Computed values

According to rev-vdW-DF2, CHNH2 on W(110) (remark: this method missed its lab check) has a formation energy relative to CH4(g), NH3(g) and H2(g) of 0.07 eV.

According to r²SCAN, interstitial O in amorphous In-Ga oxide (In:Ga = 1:2) (charge -2, as an oxide ion, with O bonded to Ga at 1.97 Å, Ga at 2.04 Å, In at 2.10 Å, In at 2.33 Å) (remark: a learned potential made the glass) has a harmonic wavenumber of the highest localised defect vibration (host immobilised) of 558 1/cm and a Bader partial charge on that oxygen of -1.34 e.

At the HISS level, near-interfacial H_i defect in an a-HfO2/a-In2O3 stack (0.5 Å inside a-HfO2 from interface 2, coordinated by 1 O (q = +1) or 2 In (q = -1), EF = EV of a-In2O3, H2 molecule reference) (remark: one site in one model; not checked against measurements) shows an E^f (q = 0) of 2.67 eV.

According to transition-state theory on r2SCAN+rVV10, bis(ethylcyclopentadienyl)ruthenium adsorbed on a full inhibitor layer of (dimethylamino)trimethylsilane (bound by SiMe3(NMe2) + H* → SiC3H9* + C2H7N; 3.9 per nm²) on amorphous Ta2O5 with 4.7 OH/nm² (1.27 nm² supercell) (remark: not checked against measurements; crowded by its periodic images; one patch of a glass that a learned potential made; the slab has a lower form; with estimated vibrations) has an activation energy of non-dissociative desorption at 250 °C (Arrhenius) of 0.67 eV, a log10(ν_des / s⁻¹) for desorption of the intact molecule at 250 °C of 18.2, a log10(k_des/s⁻¹) for molecular desorption at 150 °C of 10.2, a log10(k_des/s⁻¹) for molecular desorption at 250 °C of 11.8 and a log10(k_des/s⁻¹) for molecular desorption at 350 °C of 12.8.

At the rev-vdW-DF2 level, SiH adsorbed on Rh(111) already carrying 7.0 SiCl adsorbates per square nanometre (surface cell area 1.01 nm²) shows a total net Bader charge summed over the adsorbate atoms of 0.92 e, a work-function difference between the surface with and without the adsorbate of -0.17 eV and a highest harmonic vibrational frequency of the adsorbate of 2118 1/cm.

According to RPBE + harmonic transition-state theory on rescaled r2SCAN geometries and vibrations, interstitial B (B_i) diffusion in rhodium silicide [Pnma] (slowest direction, parallel to [010]) (remark: not checked against measurements) has a common logarithm of the diffusion constant in m² s⁻¹ at 100 °C of -25.8, a common logarithm of the diffusion constant in m² s⁻¹ at 400 °C of -17.1, a common logarithm of the diffusion constant in m² s⁻¹ at 800 °C of -13.1, an Arrhenius activation energy Ea of diffusion at 400 °C of 1.44 eV and a log10 of the diffusion pre-exponential factor D0 (m²/s) at 400 °C of -6.3.

According to LAK on r2SCAN geometries, an O atom (bonded to 3 In; 3.09 Å from the defect) at interstitial H (charge -1; as a hydroxyl; nearest metals In at 2.8 Å, In at 2.8 Å, In at 2.9 Å, In at 3.0 Å and In at 3.1 Å) in amorphous multicomponent oxide with In, Ga and Zn cations in a mole ratio of 2:1:1 (remark: such values missed their lab check; a learned potential made the glass; it may ionize in a larger cell; metals trap two of the electrons, and in HSE06 such forms are almost never as stable as charge +1; includes a lasting rearrangement of the glass) has a ¹⁷O quadrupolar coupling constant C_Q of 3.62 MHz.

According to HSE06-D3(BJ)//r2SCAN+rVV10, the reaction O-H* + HfCl4 → O-HfCl3* + HCl at a full inhibitor layer of hexanethiol (bound by HexSH + OH* → C6H13S* + H2O; 4.2 per nm²), less one molecule per cell, on amorphous HfO2 with 6.7 OH per nm² (1.19 nm² cell) (remark: not checked against measurements; a higher saddle may lie on the way; an unconfirmed saddle; one patch of a glass that a learned potential made) has an energy of the transition state with respect to the separated reactants of -1.43 eV, an ETS − EIS, with the adsorbed state as initial state (IS) of 0.76 eV and a transition-state energy difference between the inhibited and uninhibited surfaces (inhibited − uninhibited, each at its best site) of 0.34 eV.

According to transition-state theory on HSE06-D3(BJ)//r2SCAN+rVV10, the ligand transfer F* + AlCl2(CH3) → Cl* + AlFCl(CH3), which hands Cl to a top Si atom (originally bonded to 3 O and 1 F) on F-covered α-cristobalite SiO2(101), 4.9 F per nm² (1.63 nm² surface cell) (remark: r2SCAN+rVV10 missed its lab check on barriers; a higher saddle may lie on the way; the products lie above the transition state) has a log10 of the reaction rate per free site (s⁻¹) from the gas at 1 Torr and 150 °C of -3.3, a log10 of the reaction rate per free site (s⁻¹) from the gas at 1 Torr and 250 °C of -2.7, a log10 of the reaction rate per free site (s⁻¹) from the gas at 1 Torr and 350 °C of -2.2, a log10 of the rate constant (s⁻¹) from the adsorbed state at 150 °C of 1.4, a log10 of the rate constant (s⁻¹) from the adsorbed state at 250 °C of 3.4 and a log10 of the rate constant (s⁻¹) from the adsorbed state at 350 °C of 4.7.

At the B2GP-PLYP-D3(BJ)//ωB97X-D3(BJ) level, the gas-phase ion-pair formation e⁻ + SiMe2(OSiMe3) → SiMe(OSiMe3)⁺ + CH3⁻ + e⁻ (remark: not checked against measurements) shows a thermodynamic energy threshold E_thr at 0 K of 9.79 eV.

At the HSE06 (partly with r2SCAN force constants) + T-matrix and Boltzmann transport level, interstitial Mg in 3C-SiC [F-43m] (charge +2, no free-carrier scattering, 1e20 defects/cm³) (remark: the same calculation in r2SCAN missed its lab check on dopants that give free carriers; the defect's scattering is probably a little low) shows an average phonon-defect scattering rate at 2 THz of 0.14 ns⁻¹, an average phonon-defect scattering rate at 3 THz of 0.84 ns⁻¹, an average phonon-defect scattering rate at 4 THz of 3.2 ns⁻¹, an average phonon-defect scattering rate at 6 THz of 24 ns⁻¹, an average phonon-defect scattering rate at 8 THz of 120 ns⁻¹ and an average phonon-defect scattering rate at 12 THz of 220 ns⁻¹.

According to r2SCAN+rVV10, polar orthorhombic ZrO2 (space group Pca2_1) with 6.25% of the cations replaced by Nb and 3.12% of the anions replaced by N (unstressed, disorder represented by a single Zr30Nb2O62N2 quasirandom cell) (remark: not checked against measurements) has an isotropic aggregate bulk modulus, (KV + KR)/2 of 207 GPa and a polycrystalline shear modulus in the Hill approximation of 108 GPa.

At the r2SCAN+rVV10//rev-vdW-DF2 level, atomic H on Co(0001) (remark: the same calculation in rev-vdW-DF2 missed its lab check) shows a formation energy with H2(g) as the reference state of -0.64 eV.

According to r2SCAN+rVV10, Si-substituted Pbca Hf0.5Zr0.5O2 (antipolar orthorhombic), Si/(all cations) = 6.25% (unstressed, disorder represented by a single Hf15Zr15Si2O64 quasirandom cell) (remark: not checked against measurements) has an energy relative to the polar orthorhombic Pca2_1 phase of 15.0 meV per formula unit.

According to r2SCAN+rVV10, a free-standing (110) film of 3 cation layers cut from zinc blende (F-43m) GaN (indexed on a 4.5 × 4.5 × 4.5 Å cell, bare) (remark: not checked against measurements) has an average bond length d_avg in cation layer 1 from the surface (mean of both sides of the slab) of 1.876 angstrom and an average bond length d_avg in cation layer 2 from the surface (mean of both sides of the slab) of 1.958 angstrom.

At the HISS level, interstitial H in loosely packed, low-density amorphous InGaZnO4 (5.53 g/cm³) (remark: a learned potential made the glass; not checked against measurements; some of its traps are shallow in r2SCAN, and may ionise in a larger cell) shows a site-to-site variation (standard deviation) of the +1/-1 defect level of 0.20 eV and a standard deviation of the (+1/-1) charge transition level over sites, after any downhill hop in each charge state of 0.21 eV.

At the rev-vdW-DF2 with spin-orbit coupling level, 4L-WS2 with the stacking sequence AbA-CaC-AbA-BaB (stacking listed bottom to top, anions in uppercase) (remark: not checked against measurements) shows a ΔV (electrostatic potential averaged over atomic sites, layer 2 − layer 1, counted from the bottom) of 67.9 mV, a ΔV (electrostatic potential averaged over atomic sites, layer 3 − layer 2, counted from the bottom) of -60.4 mV and a ΔV (electrostatic potential averaged over atomic sites, layer 4 − layer 3, counted from the bottom) of -9.1 mV.

According to PBEsol, the band of the Si-H stretch of SiH bonded to three Si (2 modes per cell) at the reacting site before the step N-H* + MoO2Cl2 → N-MoO2Cl* + HCl on Si(100)-(2×1) with coadsorbed NH2 and H (one pair per dimer, all NH2 along one edge of the dimer row) (cell area 1.2 nm²) (remark: not checked against measurements) has an absolute IR intensity A per cell (E-field perpendicular to the surface) of 35 km/mol.

According to rev-vdW-DF2, Ru(10-15) with adsorbed cyclo-C(CH2CH3)(O)CCHCHCH has a total net Bader charge summed over the adsorbate atoms of -1.07 e, a work function shift on adsorption at 1 adsorbate per 1.35 nm² of -0.41 eV and a highest harmonic vibrational frequency of the adsorbate of 3054 1/cm.

At the LAK level, HfSn [P213] (at the r2SCAN equilibrium geometry) (remark: the lattice has imaginary phonons at 295 K in one or more functionals) shows a ρλ at constant λ of 15.2 ×10⁻¹⁶ Ω m².

According to r2SCAN+rVV10//rev-vdW-DF2, the dissociation of adsorbed SiH2Br into adsorbed SiH2 and Br on Mo/Si-terminated tetragonal MoSi2(110) (remark: the same calculation in rev-vdW-DF2 missed its lab check) has an Ea from the adsorbed reactant of 0.15 eV.

According to ωB97M-V without VV10//ωB97X-D3(BJ), gaseous SiEt(OMe)2 (name: ethyldimethoxosilicon) (remark: not checked against measurements) has a mean static electronic polarizability volume α′ of 13.5 Å^3.

At the ωB97X-D3(BJ) level, gaseous PtH(SiHCl2)(CH3)2(cod) (cod: 1,5-cyclooctadiene) shows a total dipole moment of 6.07 D.

At the ωB97M-V/SMD//B3LYP-D4 level, the aqueous-phase hydrolysis of the Ge-Si linkage by water in the Ge(SiH3)F2-SiH3 cluster representing SiGe (pure water, 3 explicit water molecules added, direct reaction, no adduct formed) (remark: this method missed its lab check) shows a Gibbs free energy of the reactant complex relative to the separated reactants at 25 °C of 9.7 kJ/mol, a ΔG(separated reactants → TS1) at 25 °C for Ge–Si cleavage with Ge–O formation and H transfer of 160.7 kJ/mol, a G(intermediate) − G(separated reactants) at 25 °C (bond broken, new group on the center) of 157.2 kJ/mol, a free energy of the second transition state (2 hydrogen transfers) with respect to the isolated reactants at 25 °C of 161.0 kJ/mol and a Gibbs free energy of the product complex relative to the separated reactants at 25 °C of -11.6 kJ/mol.

According to r2SCAN with a full core hole, an O atom (neighbours Ga at 1.86 Å (which has 4 O), Ga at 2.06 Å (4 O), In at 2.18 Å (6 O), In at 2.33 Å (6 O); 2.35 Å from the defect) at an O vacancy (charge 0; the missing O was bonded to 1 In and 2 Ga; nearest metals Ga at 1.6 Å, In at 1.7 Å, Ga at 2.4 Å, Zn at 2.6 Å and In at 3.4 Å) in amorphous multicomponent oxide with In, Ga and Zn cations in a mole ratio of 3:1:1 (remark: such values missed their lab check; a learned potential made the glass) has an O K-edge XAS onset shift vs. the same atom in the defect-free structure of -0.03 eV and an O K-edge XANES centroid shift (same atom, with defect minus without) of -0.26 eV.

According to r2SCAN+rVV10, the reaction [C4H8O]H* + HfCl4 → [C4H8O]HfCl3* + HCl at a full inhibitor layer of butanal (bound by butanal + H* → C4H9O*; 3.0 per nm²) on hydroxylated (-111) surface of monoclinic ZrO2, with 4.5 bridging OH groups per nm² (1.33 nm² supercell) (remark: an unconfirmed saddle) has a reacting H–Cl bond distance at the saddle point of 1.44 angstrom, a reacting Hf–O bond distance at the saddle point of 2.12 angstrom, a reacting O–H bond distance at the saddle point of 1.38 angstrom and a reacting Hf–Cl bond distance at the saddle point of 2.78 angstrom.

According to rev-vdW-DF2, Mo(C6H6)(CO)3 adsorbed on Mo(110) (remark: this method missed its lab check on binding energies) has an adsorption Gibbs free energy ΔG_ads(T, p) at T = 200 °C and p = 10 Pa, harmonic approximation of -3.78 eV, an adsorption Gibbs free energy ΔG_ads(T, p) at T = 300 °C and p = 10 Pa, harmonic approximation of -3.44 eV and an adsorption Gibbs free energy ΔG_ads(T, p) at T = 400 °C and p = 10 Pa, harmonic approximation of -3.11 eV.

At the ωB97X-D3(BJ) level, gaseous HfClBr2 (name: dibromochlorohafnium) shows a net Hirshfeld charge on the Hf atom of 0.51 e, a net Hirshfeld charge on the Cl atom of -0.19 e, a per-atom Br Hirshfeld charge of -0.16 e, a Hirshfeld spin population ρ_spin(Hf) of 0.95, a Hirshfeld spin population ρ_spin(Cl) of 0.02 and a per-atom Br Hirshfeld spin population of 0.02.

At the PBE0-D3(BJ)//ωB97X-D3(BJ) level, the gas-phase dissociation Ru(allyl)I(CO) → RuI(CO) + allyl (remark: not checked against measurements; a ground state's spin is unsure) shows a BDE at 0 K of 3.22 eV.

According to r2SCAN+rVV10, the reaction NH3 → NH2* + H* (dissociative adsorption) on clean Ir(111) (1.02 nm² surface cell) has a R(H-N) in the transition-state geometry, bond broken of 1.67 angstrom and a lower bound on the imaginary frequency of the transition state of 823 1/cm.

According to rev-vdW-DF2, a ferromagnetic Ni(111) slab with one I-for-Ni substitution 2.0 Å below the surface has a signed vertical distance of I above the clean slab's top atoms of -1.86 angstrom, an off-site displacement of I of 0.14 angstrom, a d_min(I–Ni) of 2.53 angstrom, a Bader charge on I of 0.16 e, a change in the slab's magnetic moment of -3.0 μB and a largest shift in a host atom's position of 0.24 angstrom.

At the r2SCAN+rVV10 level, one Kr atom in amorphous Al2O3 (at one cell's lowest site, centred 2.25 Å from the nearest atom of the undisturbed glass, closest contact Kr to O 2.58 Å, at rest) (remark: a learned potential made the glass) shows a Bader charge on Kr of -0.01 e, a maximum host-atom displacement of 0.36 angstrom and an E_strain (glass) of 0.65 eV.